Simulation summary

Ga₂CuAsS₂ in I4̄m2 by HSE06 with spin-orbit coupling where it matters, over all directions => conduction-band effective mass 0.17 m_0
Nd₂CaNS₂ in P3̄m1 by r2SCAN meta-GGA => spectral width of the hyperbolic region 0.73 eV, CIELAB chroma 21, L* 44, a* 21, b* -2, lowest plasma energy Ep over electric-field directions 1.37 eV
ScHf4Ir3Pt2Sn2Bi2Te in Imm2 by r2SCAN meta-GGA => volumetric mass density 12.86 g/cm^3, signed distance to the hull of all other phases (positive above) 37 meV/atom
Rh₃CrCo₂S₈ in R3̄m by HSE06 hybrid DFT => theoretical smallest direct band-gap energy Eg,dir 1.47 eV